First-principles data

Compound	Space group	Case	Theory	Remark	Result
ordered Ga<sub>0.75</sub>Al<sub>0.25</sub>P<sub>0.5</sub>As<sub>0.5</sub>	Fmm2, No. 42	+0.5% (100) biaxial strain	DD-r2SCANH	-	calculated minimum vertical band gap 2.132 eV
Rb2PbCd2Se4	C2/m	at 6 GPa	r2SCAN	-	strong-absorption onset (α = 10 μm⁻¹) 2.950 eV; power reflection coefficient at 589 nm 24.18 %; refractive index at 589 nm 2.935; k (589 nm) 0.005; refractive index at 193 nm 1.910; k (193 nm) 1.808
C<sub>12</sub>H<sub>12</sub>P<sub>2</sub>S<sub>2</sub>	P-1, No. 2	P = 3 GPa	HSE06+D3	-	electron band mass 1.17 m0
UCs<sub>2</sub>Se<sub>4</sub>	I4/mmm, No. 139	-	HSE06	-	calculated minimum vertical band gap 1.000 eV; hole eff. mass (directional harmonic avg.) 0.355 m0; G<sub>H</sub> 10.75 GPa; Hill-averaged Young's modulus 27.86 GPa; c<sub>11</sub> 76.38 GPa; c<sub>12</sub> 9.67 GPa
PbGa<sub>4</sub>Ca<sub>5</sub>	P4/mmm, No. 123	-	r2SCAN+rVV10	-	enthalpy of formation -0.52 eV/atom
MnGeCl<sub>4</sub>	C2/m, No. 12	-	r2SCAN-L	-	maximum local spin moment 4.509 μ_B
ScSb	P2<sub>1</sub>3, No. 198	-	M06-SX	doubtful	calculated minimum vertical band gap 0.714 eV
Pt<sub>2</sub>ZrVS<sub>8</sub>	P3m1, No. 156	-	r2SCAN+rVV10	-	calculated electronic band gap 0.00 eV
Zn<sub>2</sub>AgMgTe<sub>4</sub>	Ama2, No. 40	-	SOGGA	-	near-Fermi-level density of states (DOS, window half-width ≈ 0.4 eV) 0.373 states/eV per atom
Zn<sub>2</sub>SrF<sub>6</sub>	C2/m, No. 12	-	HSE03	-	calculated electronic band gap 6.54 eV
C<sub>6</sub>H<sub>23</sub>N<sub>3</sub>NiO<sub>7</sub>Te	P-1, No. 2	-	HSE06	-	calculated electronic band gap 3.09 eV
Cr<sub>2</sub>Te	Cmcm, No. 63	-	PBEsol	doubtful	enthalpy of formation 0.28 eV/atom